Calculated properties

atomic Si on the Si-terminated CoSi2(111) surface, supercell area of 1.12 nm² by r²SCAN+rVV10//rev-vdW-DF2 (remark: not checked against measurements) → adsorbate formation energy averaged over the layer, 0.9 nm⁻², with chemical potentials set by SiH4(g) and H2(g) -0.31 eV, adsorbate formation energy averaged over the layer, 16.1 nm⁻², with chemical potentials set by SiH4(g) and H2(g) -0.32 eV, adsorbate formation energy averaged over the layer, 21.5 nm⁻², with chemical potentials set by SiH4(g) and H2(g) 0.23 eV
Co/CoAl(110) adlayer system with atomic Co on the mixed Al/Co termination, supercell area of 0.91 nm² by RPBE//rev-vdW-DF2 (remark: not checked against measurements; at best metastable in rev-vdW-DF2; may include the slab's own magnetism) → integral formation energy per adsorbate at 19.7 nm⁻², Co(s) reference 0.35 eV
an adlayer of atomic Ti on Si-terminated C49-TiSi2(021) (axes a < c < b), 1.36 nm² cell by r²SCAN+rVV10//rev-vdW-DF2 (remark: not checked against measurements) → integral formation energy per adsorbate at 0.7 nm⁻², Ti(s) reference -0.60 eV
Si-terminated PtSi(011) bearing a SiF adlayer (axes b < a < c), supercell area of 1.58 nm² by r²SCAN+rVV10//rev-vdW-DF2 (remark: not checked against measurements; the surface itself rearranges; at best metastable in rev-vdW-DF2; a forced packing, past saturation) → ΔE_f per adsorbate at θ = 12.7 nm⁻² (ref. HF(g), SiH4(g), H2(g)) -1.01 eV
adlayer of atomic C on Ni-terminated δ-Ni2Si(100) (axes b < a < c), supercell area of 1.05 nm² by r²SCAN+rVV10//rev-vdW-DF2 (remark: not checked against measurements) → adsorbate formation energy averaged over the layer, 1.0 nm⁻², with chemical potentials set by CH4(g) and H2(g) 2.55 eV
atomic hydrogen on Al-terminated gamma-TiAl(110), supercell area of 1.37 nm² by optB88-vdW//rev-vdW-DF2 (remark: not checked against measurements) → integral formation energy per adsorbate at 13.1 nm⁻², referred to gaseous H2 -0.33 eV, integral formation energy per adsorbate at 17.5 nm⁻², referred to gaseous H2 -0.27 eV, integral formation energy per adsorbate at 21.9 nm⁻², referred to gaseous H2 -0.22 eV, integral formation energy per adsorbate at 23.4 nm⁻², referred to gaseous H2 -0.21 eV
atomic C overlayer on Si-terminated IrSi(011), with axes b < a < c, supercell area of 1.57 nm² by rev-vdW-DF2 (remark: not checked against measurements; the surface itself rearranges; lies above a mixture of thinner and denser layers in rev-vdW-DF2) → adsorbate formation energy averaged over the layer, 7.6 nm⁻², with chemical potentials set by CH4(g) and H2(g) 2.91 eV
an adlayer of (CH3)3CN on Si-terminated Mo3Si(110), 1.35 nm² cell by RPBE//rev-vdW-DF2 (remark: not checked against measurements; the surface itself rearranges; a forced packing, past saturation; may be far too high, as forms that rebuild the surface were set aside) → ΔE_f per adsorbate at θ = 5.9 nm⁻² (ref. CH4(g), NH3(g), H2(g)) 6.85 eV